Simulation summary

formula & space group & system & theory & remark & result \\
\hline
ordered CdS$_{0.5}$Se$_{0.5}$ & R$\bar{3}$m & applied [1$\bar{1}$00]–[11$\bar{2}$0] shear of +1.5% & DFT-r2SCAN & - & average nearest-neighbor distance ⟨d$_{NN}$⟩ 2.759 Å; shortest Se–neighbor distance in the first coordination shell 2.812 Å; maximum first-shell Se–neighbour separation r$_{max}$ 2.832 Å \\
Hf$_3$Ta$_4$TiSi$_4$ & Amm2 & (001)-plane biaxial strain: +2%, cell clamped out of plane & DFT-r2SCAN & - & average nearest-neighbor distance ⟨d$_{NN}$⟩ 2.647 Å; shortest Ta–neighbor distance in the first coordination shell 2.676 Å; maximum first-shell Ta–neighbour separation r$_{max}$ 3.407 Å \\
TiNbNi$_2$Cu$_2$ & P$\bar{3}$m1 & with the lattice vectors of TiNbNi$_2$Zn$_2$ & DFT-r2SCAN & - & average nearest-neighbor distance ⟨d$_{NN}$⟩ 2.504 Å; ⟨d$_{NN}$⟩ (Cu site, 11-fold coordination) 2.655 Å \\
PbCuPt$_2$O$_6$ & Cmmm & with the lattice vectors of PbPdPt$_2$O$_6$ & DFT-r2SCAN & - & average nearest-neighbor distance ⟨d$_{NN}$⟩ 2.052 Å; ⟨d$_{NN}$⟩ (Cu site, 4-fold coordination) 2.007 Å \\
AuGaSSe & P3m1 & with the lattice vectors of InGaSSe & rev-vdW-DF2 & - & average nearest-neighbor distance ⟨d$_{NN}$⟩ 2.473 Å; ⟨d$_{NN}$⟩ (Au site, 4-fold coordination) 2.507 Å \\
InTaF$_6$ & R$\bar{3}$ & - & DFT-PBEsol & - & average nearest-neighbor distance ⟨d$_{NN}$⟩ 2.017 Å; ⟨d$_{NN}$⟩ (In site, 6-fold coordination) 2.730 Å \\
rutile VO2 & P42/mnm & spins 90° spiral & DFT-PBEsol & - & average nearest-neighbor distance ⟨d$_{NN}$⟩ 1.907 Å \\
LuSiNO$_2$ & Imma & with the lattice vectors of LuTiNO$_2$ & DFT-r2SCAN & - & average nearest-neighbor distance ⟨d$_{NN}$⟩ 2.023 Å; ⟨d$_{NN}$⟩ (Si site, 6-fold coordination) 1.954 Å \\
NbPt2 & Fd-3m & on the lattice of NbNi2 & DFT-r2SCAN & - & average nearest-neighbor distance ⟨d$_{NN}$⟩ 2.516 Å; ⟨d$_{NN}$⟩ (Pt site, 6-fold coordination) 2.380 Å \\
Hf$_2$PdPtGe$_2$ & Pmc2$_1$ & with the lattice vectors of Nb$_2$PdPtGe$_2$ & DFT-PBEsol & - & average nearest-neighbor distance ⟨d$_{NN}$⟩ 2.539 Å; ⟨d$_{NN}$⟩ (Hf site, 15-fold coordination) 3.009 Å \\
Ru$_5$Pt$_3$ & C2/m & with the lattice vectors of Fe$_5$Pt$_3$ & DFT-PBEsol & - & average nearest-neighbor distance ⟨d$_{NN}$⟩ 2.619 Å; ⟨d$_{NN}$⟩ (Ru site, 12-fold coordination) 2.640 Å \\
Ti3SiC4 & P-6m2 & on the lattice of Ge3SiC4 & r²SCAN+rVV10 & - & average nearest-neighbor distance ⟨d$_{NN}$⟩ 1.864 Å; ⟨d$_{NN}$⟩ (Ti site, 3-fold coordination) 1.872 Å \\
Mn$_5$Co & P$\bar{6}$2m & applied [0001]–[11$\bar{2}$0] shear of +1.5% & DFT-r2SCAN & - & average nearest-neighbor distance ⟨d$_{NN}$⟩ 2.405 Å; shortest Co–neighbor distance in the first coordination shell 2.403 Å; maximum first-shell Co–neighbour separation r$_{max}$ 2.462 Å \\
CdInBr$_3$ & Pnma & with the lattice vectors of MgInBr$_3$ & DFT-r2SCAN & - & average nearest-neighbor distance ⟨d$_{NN}$⟩ 2.831 Å; ⟨d$_{NN}$⟩ (Cd site, 6-fold coordination) 2.777 Å \\
Ni3Fe & Pmmn & -3% biaxial strain in the (001) plane, other dimensions held & DFT-PBEsol & - & average nearest-neighbor distance ⟨d$_{NN}$⟩ 2.387 Å; shortest Ni–neighbor distance in the first coordination shell 2.382 Å; maximum first-shell Ni–neighbour separation r$_{max}$ 2.465 Å \\
LiLa$_2$RuO$_6$ & C2/m & (001)-plane biaxial strain: -3.6%, cell clamped out of plane & DFT-HSE06 & - & average nearest-neighbor distance ⟨d$_{NN}$⟩ 2.007 Å; shortest La–neighbor distance in the first coordination shell 2.358 Å; maximum first-shell La–neighbour separation r$_{max}$ 2.483 Å \\
Ba$_2$BiSbO$_6$ & R$\bar{3}$ & (0001)-plane biaxial strain: +1%, cell clamped out of plane & DFT-HSE06 & - & average nearest-neighbor distance ⟨d$_{NN}$⟩ 2.196 Å; shortest Ba–neighbor distance in the first coordination shell 2.780 Å; maximum first-shell Ba–neighbour separation r$_{max}$ 2.780 Å \\
CoAgCuAl & Pmmm & with the lattice vectors of PtAgCuAl & DFT-r2SCAN & - & average nearest-neighbor distance ⟨d$_{NN}$⟩ 2.640 Å; ⟨d$_{NN}$⟩ (Co site, 12-fold coordination) 2.740 Å \\
ordered W$_{0.5}$Mo$_{0.5}$O$_3$ & - & two-dimensional crystal, strained +1% along both in-plane axes & DFT-r2SCAN & - & average nearest-neighbor distance ⟨d$_{NN}$⟩ 1.777 Å; thickness t measured between outermost atomic centres 6.281 Å; shortest O–neighbor distance in the first coordination shell 1.669 Å; maximum first-shell O–neighbour separation r$_{max}$ 2.069 Å \\
SrSnZr2O6 & R3 & - & DFT-r2SCAN & doubtful: two programs disagree under PBEsol & average nearest-neighbor distance ⟨d$_{NN}$⟩ 2.130 Å; a 5.567 Å; lattice constant c 17.82 Å; ⟨d$_{NN}$⟩ (Zr site, 6-fold coordination) 2.116 Å \\
Pd$_3$In$_4$ & C2/m & with the lattice vectors of Au$_3$In$_4$ & DFT-PBEsol & - & average nearest-neighbor distance ⟨d$_{NN}$⟩ 2.770 Å; ⟨d$_{NN}$⟩ (Pd site, 8-fold coordination) 2.825 Å \\
Sc$_4$ZrNi$_5$ & P4/mmm & applied [001]–[100] shear of +3% & DFT-r2SCAN & - & average nearest-neighbor distance ⟨d$_{NN}$⟩ 2.697 Å; shortest Zr–neighbor distance in the first coordination shell 2.679 Å; maximum first-shell Zr–neighbour separation r$_{max}$ 2.729 Å \\
RbLiCuAs & P2$_1$/m & (001)-plane biaxial strain: +3%, cell clamped out of plane & DFT-HSE06 & - & average nearest-neighbor distance ⟨d$_{NN}$⟩ 2.692 Å; shortest Rb–neighbor distance in the first coordination shell 3.414 Å; maximum first-shell Rb–neighbour separation r$_{max}$ 4.402 Å \\
Ni$_3$Ga & I4/mmm & +1.5% strain along the [110] axis, no transverse cell relaxation & DFT-r2SCAN & - & average nearest-neighbor distance ⟨d$_{NN}$⟩ 2.479 Å; shortest Ga–neighbor distance in the first coordination shell 2.479 Å; maximum first-shell Ga–neighbour separation r$_{max}$ 2.614 Å \\
C$_{13}$H$_6$Cl$_2$N$_3$O$_2$ & P2$_1$/c & (001)-plane biaxial strain: -4.5%, cell clamped out of plane & HSE06+D3 & - & average nearest-neighbor distance ⟨d$_{NN}$⟩ 1.205 Å; shortest N–neighbor distance in the first coordination shell 1.039 Å; maximum first-shell N–neighbour separation r$_{max}$ 1.156 Å \\
Sn$_4$S$_4$SeTe$_3$ & P3m1 & (0001)-plane biaxial strain: +2%, cell clamped out of plane & r²SCAN+D3(BJ) & - & average nearest-neighbor distance ⟨d$_{NN}$⟩ 2.731 Å; shortest Sn–neighbor distance in the first coordination shell 2.640 Å; maximum first-shell Sn–neighbour separation r$_{max}$ 2.900 Å \\
In4P2BiSb & Pmm2 & -1.5% uniaxial strain along [100], other dimensions held & DFT-r2SCAN & - & average nearest-neighbor distance ⟨d$_{NN}$⟩ 2.655 Å; shortest Bi–neighbor distance in the first coordination shell 2.842 Å; maximum first-shell Bi–neighbour separation r$_{max}$ 2.847 Å \\
SrIn$_2$SnO$_6$ & R$\bar{3}$ & (0001)-plane biaxial strain: +1%, cell clamped out of plane & DFT-HSE06 & - & average nearest-neighbor distance ⟨d$_{NN}$⟩ 2.155 Å; shortest Sr–neighbor distance in the first coordination shell 2.582 Å; maximum first-shell Sr–neighbour separation r$_{max}$ 2.582 Å \\
Sn$_5$Se$_7$ & P$\bar{3}$m1 & with the lattice vectors of Sn$_5$Te$_7$ & r²SCAN+rVV10 & - & average nearest-neighbor distance ⟨d$_{NN}$⟩ 2.851 Å; mean distance between the Se site and its first-shell neighbors 2.936 Å \\
MgZrPd$_2$ & Cmmm & (100)-plane biaxial strain: +4.5%, cell clamped out of plane & DFT-r2SCAN & - & average nearest-neighbor distance ⟨d$_{NN}$⟩ 2.880 Å; shortest Zr–neighbor distance in the first coordination shell 2.856 Å; maximum first-shell Zr–neighbour separation r$_{max}$ 3.672 Å \\
ZrMo$_2$O$_8$ & P$\bar{3}$m1 & +2% strain along the [1$\bar{1}$00] axis, no transverse cell relaxation & HSE06+D3 & - & average nearest-neighbor distance ⟨d$_{NN}$⟩ 1.774 Å; shortest Zr–neighbor distance in the first coordination shell 2.080 Å; maximum first-shell Zr–neighbour separation r$_{max}$ 2.089 Å \\
Zr$_2$FeIr$_2$CoAl$_2$ & P$\bar{4}$m2 & +1.5% strain along the [001] axis, no transverse cell relaxation & DFT-PBEsol & - & average nearest-neighbor distance ⟨d$_{NN}$⟩ 2.681 Å; shortest Fe–neighbor distance in the first coordination shell 2.680 Å; maximum first-shell Fe–neighbour separation r$_{max}$ 2.680 Å \\